{"compound": "CuMg14AlO16", "space_group": "P4/mmm", "system": "T = 300 K", "method": "r²SCAN", "50% quantile of the κL-weighted phonon frequency distribution for a 100 nm grain size [cm⁻¹]": 193, "90% quantile of the κL-weighted phonon frequency distribution for a 100 nm grain size [cm⁻¹]": 409}
{"compound": "W2O3(PO4)2", "space_group": "Pnma", "system": "T = 600 K", "method": "r²SCAN", "50% quantile of the κL-weighted phonon frequency distribution for a 100 nm grain size [cm⁻¹]": 74, "90% quantile of the κL-weighted phonon frequency distribution for a 100 nm grain size [cm⁻¹]": 394}
{"compound": "Cu3VTe3S", "space_group": "R3m", "system": "at 300 K", "method": "r²SCAN", "50% quantile of the κL-weighted phonon frequency distribution for a 100 nm grain size [cm⁻¹]": 44, "90% quantile of the κL-weighted phonon frequency distribution for a 100 nm grain size [cm⁻¹]": 76}
{"compound": "Nb3Si", "space_group": "I-4", "system": "T = 300 K", "method": "r²SCAN", "50% quantile of the κL-weighted phonon frequency distribution for a 100 nm grain size [cm⁻¹]": 77, "90% quantile of the κL-weighted phonon frequency distribution for a 100 nm grain size [cm⁻¹]": 152}
{"compound": "MgAl2O4", "space_group": "P3m1", "system": "T = 600 K", "method": "r²SCAN", "50% quantile of the κL-weighted phonon frequency distribution for a 100 nm grain size [cm⁻¹]": 128, "90% quantile of the κL-weighted phonon frequency distribution for a 100 nm grain size [cm⁻¹]": 274}
{"compound": "CaTe2O5", "space_group": "Pbcn", "system": "T = 300 K", "method": "r²SCAN", "50% quantile of the κL-weighted phonon frequency distribution for a 100 nm grain size [cm⁻¹]": 44, "90% quantile of the κL-weighted phonon frequency distribution for a 100 nm grain size [cm⁻¹]": 247}
{"compound": "AlN", "space_group": "Fm-3m", "system": "at 600 K", "method": "r²SCAN", "50% quantile of the κL-weighted phonon frequency distribution for a 100 nm grain size [cm⁻¹]": 332, "90% quantile of the κL-weighted phonon frequency distribution for a 100 nm grain size [cm⁻¹]": 549}
{"compound": "CuAl5Se8", "space_group": "C2", "system": "at 300 K", "method": "r²SCAN", "50% quantile of the κL-weighted phonon frequency distribution for a 100 nm grain size [cm⁻¹]": 48, "90% quantile of the κL-weighted phonon frequency distribution for a 100 nm grain size [cm⁻¹]": 113}
{"compound": "ordered MgSnAs0.5P1.5", "space_group": "C2", "system": "T = 600 K", "method": "r²SCAN+rVV10", "50% quantile of the κL-weighted phonon frequency distribution for a 100 nm grain size [cm⁻¹]": 54, "90% quantile of the κL-weighted phonon frequency distribution for a 100 nm grain size [cm⁻¹]": 143}
{"compound": "minrecordite (CaZn(CO3)2)", "system": "T = 600 K", "method": "r²SCAN", "50% quantile of the κL-weighted phonon frequency distribution for a 100 nm grain size [cm⁻¹]": 85, "90% quantile of the κL-weighted phonon frequency distribution for a 100 nm grain size [cm⁻¹]": 231}
{"compound": "Hg2CdTe2S", "space_group": "Cmc21", "system": "T = 300 K", "method": "r²SCAN+rVV10", "50% quantile of the κL-weighted phonon frequency distribution for a 100 nm grain size [cm⁻¹]": 40, "90% quantile of the κL-weighted phonon frequency distribution for a 100 nm grain size [cm⁻¹]": 79}
{"compound": "Ba3Hf2O7", "space_group": "I4/mmm", "system": "T = 300 K", "method": "r²SCAN", "50% quantile of the κL-weighted phonon frequency distribution for a 100 nm grain size [cm⁻¹]": 104, "90% quantile of the κL-weighted phonon frequency distribution for a 100 nm grain size [cm⁻¹]": 314}
{"compound": "Cu2ScGaO4", "space_group": "P-3m1", "system": "T = 600 K", "method": "r²SCAN", "50% quantile of the κL-weighted phonon frequency distribution for a 100 nm grain size [cm⁻¹]": 120, "90% quantile of the κL-weighted phonon frequency distribution for a 100 nm grain size [cm⁻¹]": 347}
{"compound": "CsMn4Cl9", "space_group": "I41/a", "system": "T = 300 K", "method": "r²SCAN+U+rVV10", "50% quantile of the κL-weighted phonon frequency distribution for a 100 nm grain size [cm⁻¹]": 29, "90% quantile of the κL-weighted phonon frequency distribution for a 100 nm grain size [cm⁻¹]": 95}
{"compound": "Sr2LaTaN4", "space_group": "Pmn21", "system": "T = 300 K", "method": "r²SCAN", "50% quantile of the κL-weighted phonon frequency distribution for a 100 nm grain size [cm⁻¹]": 64, "90% quantile of the κL-weighted phonon frequency distribution for a 100 nm grain size [cm⁻¹]": 142}
{"compound": "ordered Cu2Cd0.5Zn0.5SnS4", "space_group": "P-42m", "system": "T = 300 K", "method": "r²SCAN", "50% quantile of the κL-weighted phonon frequency distribution for a 100 nm grain size [cm⁻¹]": 47, "90% quantile of the κL-weighted phonon frequency distribution for a 100 nm grain size [cm⁻¹]": 104}
{"compound": "KFe2S3", "space_group": "Cmcm", "system": "T = 300 K", "method": "r²SCAN", "50% quantile of the κL-weighted phonon frequency distribution for a 100 nm grain size [cm⁻¹]": 91, "90% quantile of the κL-weighted phonon frequency distribution for a 100 nm grain size [cm⁻¹]": 205}
{"compound": "MnSbSe4", "space_group": "C2/m", "system": "T = 600 K", "method": "r²SCAN+rVV10", "50% quantile of the κL-weighted phonon frequency distribution for a 100 nm grain size [cm⁻¹]": 59, "90% quantile of the κL-weighted phonon frequency distribution for a 100 nm grain size [cm⁻¹]": 106}
{"compound": "CsTe2O6", "space_group": "R-3m", "system": "T = 300 K", "method": "r²SCAN", "50% quantile of the κL-weighted phonon frequency distribution for a 100 nm grain size [cm⁻¹]": 80, "90% quantile of the κL-weighted phonon frequency distribution for a 100 nm grain size [cm⁻¹]": 326}
{"compound": "CuMg2AlSe4", "space_group": "I-42m", "system": "T = 600 K", "method": "r²SCAN", "50% quantile of the κL-weighted phonon frequency distribution for a 100 nm grain size [cm⁻¹]": 43, "90% quantile of the κL-weighted phonon frequency distribution for a 100 nm grain size [cm⁻¹]": 114}
{"compound": "YSb3O9", "space_group": "P21/m", "system": "T = 300 K", "method": "r²SCAN", "50% quantile of the κL-weighted phonon frequency distribution for a 100 nm grain size [cm⁻¹]": 94, "90% quantile of the κL-weighted phonon frequency distribution for a 100 nm grain size [cm⁻¹]": 216}
{"compound": "Sr2Mg2P3", "space_group": "C2/m", "system": "T = 300 K", "method": "r²SCAN", "50% quantile of the κL-weighted phonon frequency distribution for a 100 nm grain size [cm⁻¹]": 68, "90% quantile of the κL-weighted phonon frequency distribution for a 100 nm grain size [cm⁻¹]": 187}
{"compound": "YWN3", "space_group": "Pm", "system": "T = 300 K", "method": "r²SCAN", "50% quantile of the κL-weighted phonon frequency distribution for a 100 nm grain size [cm⁻¹]": 97, "90% quantile of the κL-weighted phonon frequency distribution for a 100 nm grain size [cm⁻¹]": 251}
{"compound": "P2S7", "space_group": "P-1", "system": "T = 300 K", "method": "r²SCAN+rVV10", "50% quantile of the κL-weighted phonon frequency distribution for a 100 nm grain size [cm⁻¹]": 44, "90% quantile of the κL-weighted phonon frequency distribution for a 100 nm grain size [cm⁻¹]": 182}
{"compound": "Sr2CuTeO6", "space_group": "I4/m", "system": "T = 300 K", "method": "r²SCAN", "50% quantile of the κL-weighted phonon frequency distribution for a 100 nm grain size [cm⁻¹]": 77, "90% quantile of the κL-weighted phonon frequency distribution for a 100 nm grain size [cm⁻¹]": 228}
{"compound": "Tb4N2Se3", "space_group": "C2/m", "system": "at 600 K", "method": "r²SCAN", "50% quantile of the κL-weighted phonon frequency distribution for a 100 nm grain size [cm⁻¹]": 59, "90% quantile of the κL-weighted phonon frequency distribution for a 100 nm grain size [cm⁻¹]": 349}
{"compound": "PtSnSe", "space_group": "P213", "system": "T = 600 K", "method": "r²SCAN", "50% quantile of the κL-weighted phonon frequency distribution for a 100 nm grain size [cm⁻¹]": 54, "90% quantile of the κL-weighted phonon frequency distribution for a 100 nm grain size [cm⁻¹]": 95}
{"compound": "CsNaHfO3", "space_group": "Cmcm", "system": "at 300 K", "method": "r²SCAN", "50% quantile of the κL-weighted phonon frequency distribution for a 100 nm grain size [cm⁻¹]": 55, "90% quantile of the κL-weighted phonon frequency distribution for a 100 nm grain size [cm⁻¹]": 431}
{"compound": "SrAuO2", "space_group": "C2/m", "system": "at 600 K", "method": "r²SCAN", "50% quantile of the κL-weighted phonon frequency distribution for a 100 nm grain size [cm⁻¹]": 64, "90% quantile of the κL-weighted phonon frequency distribution for a 100 nm grain size [cm⁻¹]": 365}
{"compound": "Pt2AuS4", "space_group": "P2/m", "system": "T = 300 K", "method": "r²SCAN", "50% quantile of the κL-weighted phonon frequency distribution for a 100 nm grain size [cm⁻¹]": 120, "90% quantile of the κL-weighted phonon frequency distribution for a 100 nm grain size [cm⁻¹]": 172}
{"compound": "RbNdS2", "space_group": "R-3m", "system": "T = 300 K", "method": "r²SCAN+rVV10", "50% quantile of the κL-weighted phonon frequency distribution for a 100 nm grain size [cm⁻¹]": 62, "90% quantile of the κL-weighted phonon frequency distribution for a 100 nm grain size [cm⁻¹]": 120}
{"compound": "KLiMnO2", "space_group": "C2/m", "system": "T = 300 K", "method": "r²SCAN+U", "50% quantile of the κL-weighted phonon frequency distribution for a 100 nm grain size [cm⁻¹]": 84, "90% quantile of the κL-weighted phonon frequency distribution for a 100 nm grain size [cm⁻¹]": 269}